First-principles data

Q: What does SCAN give for hollandite KRu₄O₈ (+1% uniaxial strain parallel to [001])?
A: The density of electronic states g(E) within roughly 0.4 eV on either side of the Fermi level is 0.556 states/eV per atom.

Task: estimate the WC result for MnCoPdNi [Pmm2, orthorhombic] (-1% (010) biaxial strain).
Answer: net spin moment 1.52 μB/atom

Task: estimate the LDA result for MgAlGaO4 [Imma].
Answer: formation energy -2.82 eV atom⁻¹

Q: What does PBEsol give for rocksalt SnTe?
A: The volumetric mass density is 6.575 g/cm³, the average nearest-neighbor distance ⟨dNN⟩ is 3.145 angstrom, the a-axis length is 6.290 angstrom and the mean distance between the tellurium site and the 6 closest atoms is 3.145 angstrom.
Experiment gives it a density of 6410 kg/m³ (rock salt, 300 K) and a = 6.298 Å (cubic).

Task: estimate the PET-MAD-S 1.6+D3(BJ) (machine-learned potential) result for GeSSe [P3m1].
Answer: formation energy -0.26 eV atom⁻¹

Q: What does PET-MAD-S 1.6 (machine-learned potential) give for V₆AlSiC₄ [P6̄m2, hexagonal]?
A: The K0 is 196 GPa.

Task: estimate the r²SCAN result for zinc-blende GaN [F-43m].
Answer: hole eff. mass (directional harmonic avg.) 0.380 m0
In the lab, GaN (zincblende, wurtzite) shows a hole mass of 0.6 m_e (300 K).

Q: What does PBE give for Ge₃Si₃N₈ [Cc, monoclinic] (+1% (010) biaxial strain)?
A: The theoretical direct band gap is 3.096 eV.

Task: estimate the GFN1-xTB (tight binding) result for In₂PAs [R3m, rhombohedral].
Answer: energy relative to the R3̄m phase 215.1 meV/atom

Q: What does PBEsol give for cubic BiAlO₃?
A: The volumetric mass density is 8.913 g/cm³, the average nearest-neighbor distance ⟨dNN⟩ is 2.032 angstrom, the a-axis length is 3.754 angstrom and the mean distance between the aluminum site and the 6 closest atoms is 1.877 angstrom.
Measurements on BiAlO3 (perovskite, R3c) find a density of 8.201 g/cm³ (from unit-cell volume).

Task: estimate the PBE result for MgCd₂ZnTe₄ [Cm, monoclinic] ((001) biaxial strain, ε∥ = +2%, ε⊥ = 0) (remark: doubtful).
Answer: elastic strain energy 6.250 meV/atom

Task: estimate the LDA result for Ti₃InN₄ [Pm3̄m, cubic].
Answer: density of electronic states g(E) within roughly 0.2 eV on either side of the Fermi level 0.498 states/eV per atom